compound	symmetry	functional	inverse screening length μ [Å⁻¹]
tetragonal Ca2SiO4 (calcium orthosilicate)	P4/mmm, no. 123	a fit to the RPA's screening (on r²SCAN's bands)	1.52